Simulation summary

With r²SCAN on HSE06 geometries, we obtain for the Li–vacancy complex (Li_Mg–V_Mg) in MgO (magnesia) (charge 0, spin 1/2, about C2v symmetry) a total spin population on the Li atoms of 0.01 electrons, a total spin population on the Mg atoms of -0.01 electrons and a total spin population on the O atoms of 1.00 electrons.